DFT results

[HSE06] β-Ga2O3 (C2/m), Al on Ga's site next to Ca on Ga's site, charge +1, spin 1, on the Ga site with 6 O at a mean 2.00 Å and the Ga site with 6 O at a mean 2.00 Å, about C1 symmetry, nucleus: Al with 6 O at 1.88 to 1.96 Å, part of the defect, 5.24 Å from the atom with the most spin: ²⁷Al quadrupolar coupling constant = 3.16 MHz, asymmetry of the EFG tensor = 0.74, net spin within the atom's Voronoi cell = -0.007 electrons, PAW-sphere s spin population of the atom = -0.002 electrons, spin-up minus spin-down p occupation in the atom's PAW sphere = -0.004 electrons, d-projected spin magnetization within the atom's PAW sphere = -0.002 electrons
[HSE06] wurtzite aluminum nitride (P63mc), silver dopant on an aluminum site, charge 0, spin 1, about C1 symmetry, nucleus: Al with 4 N at 1.88 to 1.90 Å, 4.59 Å from the atom with the most spin: ²⁷Al quadrupolar coupling constant = 3.18 MHz, asymmetry of the EFG tensor = 0.23, net spin within the atom's Voronoi cell = 0.000 electrons, PAW-sphere s spin population of the atom = -0.002 electrons, spin-up minus spin-down p occupation in the atom's PAW sphere = -0.002 electrons, d-projected spin magnetization within the atom's PAW sphere = 0.002 electrons
[PBEsol on HSE06 geometries] α-Al2O3 (R-3c), C on O's site next to C on O's site, charge 0, spin 1, about C1 symmetry, nucleus: Al with 3 O at 1.77 to 1.83 Å and 2 C at 1.94 to 1.98 Å, 1.94 Å from the atom with the most spin: ²⁷Al quadrupolar coupling constant = -9.90 MHz, net spin within the atom's Voronoi cell = 0.100 electrons
[r²SCAN on HSE06 geometries] hafnium silicate (I41/amd), yttrium dopant on a hafnium site neighboring an aluminum dopant on a silicon site, charge -1, spin 1/2, about Cs symmetry, nucleus: Al with 4 O at 1.70 to 1.79 Å, part of the defect, 1.79 Å from the atom with the most spin (remark: the sign means little, as η is near 1): ²⁷Al quadrupolar coupling constant = -12.6 MHz
[PBEsol on HSE06 geometries] hexagonal boron nitride, boron antisite on the nitrogen site neighboring an aluminum dopant on a boron site, at the measured lattice, charge -1, spin 1/2, about Cs symmetry, nucleus: Al with 3 N at 1.77 to 2.05 Å and 1 B at 1.91 Å, part of the defect, 1.91 Å from the atom with the most spin: ²⁷Al quadrupolar coupling constant = 19.7 MHz, net spin within the atom's Voronoi cell = 0.107 electrons
[r²SCAN on HSE06 geometries] 4H-silicon carbide (P63mc), fluorine dopant on a carbon site neighboring an aluminum dopant on a silicon site, 4H polytype, charge +1, spin 1/2, on the hexagonal site of Si and the quasi-cubic site of C, about Cs symmetry, nucleus: Al with 3 C at 1.93 to 1.95 Å and 1 F at 1.95 Å, part of the defect, 3.43 Å from the atom with the most spin (remark: this charge is never the stable one): ²⁷Al quadrupolar coupling constant = 26.6 MHz, net spin within the atom's Voronoi cell = 0.020 electrons
[PBEsol on HSE06 geometries] wurtzite GaN (P63mc), Al on Ga's site next to Be on Ga's site, charge 0, spin 1/2, about Cs symmetry, nucleus: Al with 4 N at 1.88 to 1.90 Å, part of the defect, 1.89 Å from the atom with the most spin: ²⁷Al quadrupolar coupling constant = 3.93 MHz, net spin within the atom's Voronoi cell = 0.001 electrons
[HSE06] HfZrO4 (Pc), Al on Hf's site next to Al on Hf's site, polar orthorhombic phase, Hf and Zr in alternate (001) planes, charge -1, spin 1/2, about C1 symmetry, nucleus: Al with 5 O at 1.86 to 2.21 Å, part of the defect, 2.75 Å from the atom with the most spin (remark: this charge is never the stable one): ²⁷Al quadrupolar coupling constant = 6.79 MHz, asymmetry of the EFG tensor = 0.26, net spin within the atom's Voronoi cell = -0.001 electrons, PAW-sphere s spin population of the atom = -0.001 electrons, spin-up minus spin-down p occupation in the atom's PAW sphere = -0.001 electrons